{"formula": "nickel carbodiimide", "sg": "P6_3/mmc, #194", "xc": "DFT (r2SCAN)", "EFG Vzz (N) [×10²¹ V/m²]": 1.15, "N-site field-gradient asymmetry parameter": 0.00, "absolute value of the nuclear quadrupole coupling constant of nitrogen [MHz]": 0.568, "highest-frequency N NQR line [MHz]": 0.426}
{"formula": "VHfAgO5", "sg": "C2/c, #15", "xc": "DFT (r2SCAN)", "effective mass of conduction electrons along a direction inclined 19° to the reciprocal lattice vector a* [m0]": 1.1, "electron effective mass along b [m0]": 1.4, "effective electron mass at 19° to the c direction [m0]": 4.1}
{"formula": "HgCs6Br5", "sg": "C2/m, #12", "xc": "r2SCAN+rVV10", "formation energy [eV per atom]": -1.65}
{"formula": "CaMgPO4F", "sg": "C2/c, #15", "xc": "DFT (r2SCAN)", "mean Bader basin volume V_Bader of Ca [Å^3]": 11.9, "mean Bader basin volume V_Bader of Mg [Å^3]": 4.5, "mean Bader basin volume V_Bader of P [Å^3]": 2.8, "mean Bader basin volume V_Bader of O [Å^3]": 14.8, "mean Bader basin volume V_Bader of F [Å^3]": 12.6}